Calculated properties

crystal & symmetry & theory & remark & excess enthalpy over a mechanical mixture of Pm-3m SrNbO3 and Pm-3m SrTiO3 [meV/atom] \\
\hline
Sr2TiNbO6 & Fm-3m & SevenNet-0 (machine-learned potential) & doubtful: the cell and its end members may not have kept one structure & -6.527 \\